[DFT (PBEsol)] KLiZnTe2 in I-4m2, (100) surface plane, 4.3 Å thick: valence band maximum below the vacuum level = 4.60 eV
[TASK] MgScInS4 in Imma, Cl dopant on a S site (Cl_S) (next to 1 In, 1 Mg and 2 Sc), on 1 of 16 sublattice sites: calculated widest gap in the density of states around E_F = 1.676 eV, calculated electronic gap between occupied and empty levels = 0.000 eV
[DFT-LDA] Sc2Zn2O5 in R3m, Pb substituting for Sc (5-fold site), 1 in 8: calculated widest gap in the density of states around E_F = 1.221 eV, calculated electronic gap between occupied and empty levels = 0.000 eV
[DFT (PBEsol)] Sc3AsTe2 in C2/c, (010) surface plane, 18.0 Å thick: surface energy γ = 1.23 J m-2
[SOGGA11] HfTi2Mn8Zn in P3m1: N(E) within ~0.4 eV of E_F = 1.292 states/eV per atom
[r²SCAN+SOC] Hf3Cu2Zn3 in P-62m, neutral Cu-on-Zn antisite, 24-atom cell: N(E) within ~0.4 eV of E_F = 0.714 states/eV per atom
[BLYP] SnSi3 in P3m1: N(E) within ~0.4 eV of E_F = 0.072 states/eV per atom
[DFT (PBEsol)] VIr2 in I41/amd, (101) surface plane, 3.7 Å thick: total magnetic moment per atom = 0.00 Bohr magnetons per atom